DFT results

With DFT (PBEsol), we obtain for SnGe2Si3N8 (space group Cc) (remark: doubtful) a hole conductivity effective mass (directional harmonic mean) of 1.377 m_e.
With rVV10, we obtain for C18H10Cl2O2S2 (space group P-1) (+1.5% uniaxial strain along [100]) (remark: doubtful) a hole conductivity effective mass (directional harmonic mean) of 4.396 m_e.
Calculations on LuInOSe2 (space group P4/nmm) with PBEsol+D3(BJ) (remark: doubtful) yield a hole conductivity effective mass (directional harmonic mean) of 0.857 m_e.
With r2SCAN meta-GGA, we obtain for Na2ThSb2 (space group P-3m1) (applied [1-100]–[11-20] shear of +1.5%) (remark: doubtful) a hole conductivity effective mass (directional harmonic mean) of 0.428 m_e.
With r2SCAN+rVV10, we obtain for MgSn2I6 (space group C2/m) a hole conductivity effective mass (directional harmonic mean) of 1.033 m_e, an arithmetic mean of the Voigt and Reuss shear moduli of 6.68 GPa, an E_Hill of 17.42 GPa and a Poisson's ratio (Voigt–Reuss–Hill average) of 0.304.
With r2SCAN+rVV10, we obtain for C2H12Ga2N2 (space group P21/c) (remark: doubtful) a hole conductivity effective mass (directional harmonic mean) of 2.461 m_e.
Calculations on CO2 (space group P42/mnm) with r2SCAN+D3(BJ) (remark: doubtful) yield a hole conductivity effective mass (directional harmonic mean) of 3.394 m_e.
With rVV10, we obtain for ordered Si0.5Ge0.5 (space group P3m1) a hole conductivity effective mass (directional harmonic mean) of 0.157 m_e.